Compound	Symmetry	System	Functional	Remark	Result
wurtzite Zn0.67Mg0.33O in which Na replaces 4.17% of the cations and 2.08% of the O sites are left vacant for charge compensation	-	zero stress, one Zn30Mg16Na2O47 SQS supercell, best unconstrained minimum-energy path found for switching 48 f.u.	LDA	not checked against measurements; its saddle is one of uniform reversal	switching barrier 42.0 meV per formula unit
gas-phase Co(CO)2⁺ production via e⁻ + Co(SiCl3)(CO)2 → Co(CO)2⁺ + SiCl3 + 2e⁻	-	-	r2SCAN-D4//ωB97X-D3(BJ)	not checked against measurements; a ground state's spin is unsure	thermochemical threshold energy at 0 K 9.40 eV
amorphous In-Ga-Zn oxide (In:Ga:Zn = 2:2:1)	-	O atom (bonded to 3 In and 1 Ga; 3.06 Å from the defect) at interstitial H (charge -1; as a hydroxyl; nearest metals Zn at 2.4 Å, In at 2.7 Å, In at 2.8 Å, Ga at 2.9 Å and In at 3.1 Å)	HSE06 on r2SCAN geometries	such values missed their lab check; a learned potential made the glass; metals trap two of the electrons, and in HSE06 such forms are almost never as stable as charge +1	quadrupole coupling C_Q of ¹⁷O -3.24 MHz
F adatom overlayer on Ru(0001)	-	slab cell with a surface area of 1.02 nm²	rev-vdW-DF2	at best metastable in rev-vdW-DF2; a forced packing, past saturation	work function (21.6 per nm²) 8.57 eV; mean Bader charge per adsorbate (21.6 per nm²) -0.45 e
monoclinic Ru2La5	C2/c	relaxed using the r2SCAN functional, b the shortest axis and a the longest	r2SCAN+SOC + Boltzmann transport with a constant mean free path	the same calculation in r2SCAN missed its lab check	ordinary weak-field Hall coefficient at 295 K (negative if electron-like) (averaged over directions) -0.101 ×10⁻¹⁰ m³/C
amorphous InGaZnO_x (In/Ga/Zn molar ratio 4/1/1)	-	In atom (bonded to 5 O; 3.20 Å from the defect) at interstitial H (charge +1; as a hydroxyl; nearest metals In at 2.6 Å, In at 2.6 Å, In at 2.7 Å, In at 3.2 Å and In at 3.5 Å)	LAK on r2SCAN geometries	such values missed their lab check, which had only other elements; a learned potential made the glass; the structure isn't a minimum in HSE06	quadrupole coupling C_Q of ¹¹⁵In 270 MHz
SiMe3(OEt) adsorbed on TiN(111), with a full layer of O in the places of the next N	-	molecular adsorption, coverage 1.08 nm⁻²	r2SCAN+rVV10	an idealized termination; a bond of the surface opens	deformation energy of the surface 1.44 eV; deformation energy of the adsorbate 0.26 eV; interaction energy of the deformed adsorbate and surface -2.69 eV; nonlocal dispersion term of the adsorption energy -0.42 eV
bare RuAl(110) surface	-	etch step Cl2(g) → 2 Cl (each on 1 Al and 2 Ru) (Cl2 breaking its Cl-Cl bond), 1.00 nm² slab cell	r2SCAN+rVV10	not checked against measurements; no saddle was found; r2SCAN+rVV10's magnetism here may be an artefact	activation barrier (from the start of the path) 0.00 eV
an isolated pair of neutral Ru and Sn atoms	-	lowest electronic state found, spin-unrestricted	scalar-relativistic MP2	unlike r2SCAN's	net number of unpaired spins (1 Å apart) 0.00; net number of unpaired spins (1.1 Å apart) 0.00; net number of unpaired spins (1.2 Å apart) 0.00; net number of unpaired spins (1.5 Å apart) 2; net number of unpaired spins (1.8 Å apart) 0.00
the aqueous cleavage of the Si-Ge bond of SiH2(OH)-GeH3 (a cluster model of SiGe) by HF	-	3 further explicit waters, etchant at 1 mol/L, associative path	PBE0-D3(BJ)/SMD//B3LYP-D4	this method missed its lab check; the change with temperature is unreliable; ωB97M-V's barriers for Ge and SiGe are far above those from measured etch rates	log10 of the Eyring rate per bond in s⁻¹ (80 °C, 1 mol/L of etchant) 2.0
gas-phase dissociative electron attachment e⁻ + GaMe2(StBu) → GaMe(StBu) + CH3⁻	-	-	PBE0-D3(BJ)//ωB97X-D3(BJ)	not checked against measurements	thermochemical threshold energy at 0 K 3.10 eV
amorphous InGaZnO_x (In/Ga/Zn molar ratio 3/1/2)	-	In atom (bonded to 6 O; 3.27 Å from the defect) at interstitial H (charge -1; as H on metal; nearest metals Zn at 1.7 Å, In at 1.9 Å, Ga at 2.4 Å, Zn at 3.2 Å and In at 3.3 Å)	HSE06 on r2SCAN geometries	such values missed their lab check, which had only other elements; a learned potential made the glass; usually not the lowest form at this charge	quadrupole coupling C_Q of ¹¹⁵In -301 MHz
gaseous TiCp(OH)	-	name: (cyclopentadienyl)(hydroxo)titanium	ωB97M-V//ωB97X-D3(BJ)	not checked against measurements	vertical ionization energy 6.18 eV; adiabatic ionization energy 6.08 eV
tetragonal P4mm BaTiO3(001) ferroelectric capacitor with Cr(001) electrodes under short-circuit boundary conditions	-	16 cation planes thick, ending in TiO2 below and BaO above, bcc Cr strained to fit the film, single domain, polarized away from the top interface	PBEsol on r2SCAN+rVV10 geometries	the same calculation in HSE06 missed its lab check; an interface reacted; carriers spilled into the film in r2SCAN+rVV10, so barriers and fields reflect a pinned band edge, not the interface	electron barrier (interface that the polarization points away from) -0.47 eV; electron barrier (interface that the polarization points toward) -0.02 eV; hole barrier (interface that the polarization points away from) 2.30 eV; hole barrier (interface that the polarization points toward) 1.85 eV
an isolated pair of neutral Cl and Ba atoms	-	lowest electronic state found, relative to the separate atoms	scalar-relativistic ωB97M-V	not checked against measurements	interaction energy (2 Å apart) 0.128 eV; interaction energy (2.2 Å apart) -2.782 eV
InGaZnO4 in the amorphous state	-	O atom (bonded to 1 In, 1 Ga and 2 Zn at 1.84 to 2.27 Å), no defects, quench #2	HSE06 on r2SCAN geometries	such values missed their lab check; a learned potential made the glass	quadrupole coupling C_Q of ¹⁷O -3.19 MHz